Calculated properties

[r²SCAN] monoclinic HfO2 (P2_1/c), substitutional Ca impurity at the Hf site neighboring a substitutional Ca impurity at the Hf site: metastable charge-state transition level (-3/-4) referenced to the VBM = 0.96 eV